{"compound": "reaction MoCp2* → Mo(Cp)* + (Cp)* on Mo/N-terminated β-Mo2N(001)", "method": "RPBE//rev-vdW-DF2", "barrier height from the adsorbed reactant to the transition state [eV]": 0.58}
{"compound": "surface decomposition of CH3NH2* to CH2NH2* + H* on the Al termination of Al3Ta(110)", "method": "rev-vdW-DF2", "remark": "this method missed its lab check", "barrier height from the adsorbed reactant to the transition state [eV]": 1.61, "TS energy vs. gas-phase reactant [eV]": 0.52}
{"compound": "SiHF3* → SiHF2* + F* on W(110)", "method": "RPBE//rev-vdW-DF2", "remark": "it probably has a faster way to split; the saddle is mainly another motion than the bond's breaking; the reactant is unbound in this method, so this means little", "barrier height from the adsorbed reactant to the transition state [eV]": 0.62}
{"compound": "SiHCl3* -> SiCl3* + H* on δ-Ni2Si(100) with Ni termination, in the b < a < c setting", "method": "rev-vdW-DF2", "remark": "this method missed its lab check; it probably has a faster way to split", "barrier height from the adsorbed reactant to the transition state [eV]": 0.04, "TS energy vs. gas-phase reactant [eV]": -1.53}
{"compound": "Al(CH3)Cl* → Al(CH3)* + Cl* on Al/Co-terminated CoAl(110)", "method": "RPBE//rev-vdW-DF2", "barrier height from the adsorbed reactant to the transition state [eV]": 0.15}
{"compound": "NH_ads → H_ads + N_ads on IrAl(110), Al/Ir-terminated", "method": "rev-vdW-DF2", "remark": "this method missed its lab check", "barrier height from the adsorbed reactant to the transition state [eV]": 1.52}
{"compound": "loss of a C atom from CH3C(C)O* to the Ir(111) surface, leaving CH3CO* + C*", "method": "rev-vdW-DF2", "remark": "this method missed its lab check", "barrier height from the adsorbed reactant to the transition state [eV]": 0.63}
{"compound": "CH3CH(CH2)CH3_ad → CH3C(CH2)CH3_ad + H_ad on Al-terminated γ-TiAl (110)", "method": "r2SCAN+rVV10//rev-vdW-DF2", "remark": "the same calculation in rev-vdW-DF2 missed its lab check; the slab's lower magnetic state isn't used", "barrier height from the adsorbed reactant to the transition state [eV]": 0.90}
{"compound": "NH3(ads) → NH2(ads) + H(ads) on Rh(111) at a NH precoverage of 7.9 nm⁻²", "system": "periodic surface cell of 1.01 square nanometres", "method": "optB88-vdW//rev-vdW-DF2", "remark": "the same calculation in rev-vdW-DF2 missed its lab check on clean surfaces' barriers; the layer rearranges into a higher form than its reference, and a lower one may exist", "barrier height from the adsorbed reactant to the transition state [eV]": 1.34, "Ea,rev (from separately adsorbed products) [eV]": 0.41, "TS energy vs. gas-phase reactant [eV]": 0.98}
{"compound": "surface decomposition of CoH(PF3)3* to Co(PF3)3* + H* on the Si termination of CoSi2(111)", "method": "optB88-vdW//rev-vdW-DF2", "remark": "the same calculation in rev-vdW-DF2 missed its lab check", "barrier height from the adsorbed reactant to the transition state [eV]": 0.36}
{"compound": "SiCl3N(CH3)2* -> SiCl2N(CH3)2* + Cl* on PtSi(011) with Si termination, in the b < a < c setting", "method": "r2SCAN+rVV10//rev-vdW-DF2", "remark": "the same calculation in rev-vdW-DF2 missed its lab check", "barrier height from the adsorbed reactant to the transition state [eV]": 0.58, "TS energy vs. gas-phase reactant [eV]": -0.55}
{"compound": "the reaction N2H4* → 2 NH2* on Hf/N-terminated HfN(100)", "method": "rev-vdW-DF2", "remark": "this method missed its lab check; the program warned about an electronic state", "barrier height from the adsorbed reactant to the transition state [eV]": 0.23, "TS energy vs. gas-phase reactant [eV]": -1.21}